{"formula": "a free-standing (100) film of 7 cation layers cut from antipolar orthorhombic (Pbca) HfO2", "case": "indexed on a 10.0 × 5.2 × 5.0 Å cell, bare", "xc": "HSE06 on r²SCAN+rVV10 geometries", "remark": "not checked against measurements; the k-mesh can miss a band edge", "electron affinity (from the bulk band edge, face with the higher vacuum level) [eV]": 2.61, "electron affinity (from the bulk band edge, face with the lower vacuum level) [eV]": 2.37}